Task: estimate the B3LYP-D4/C-PCM with 12 explicit outer waters result for GaF(H2O)5²⁺ (aq) (oct., spin mult. 1).
Answer: mean Ga–F bond distance 1.899 Å, mean Ga–O(water) bond distance 2.002 Å, number of solute–H···OH₂ hydrogen bonds to the outer waters 10 and number of HOH···solute hydrogen bonds from the outer waters 2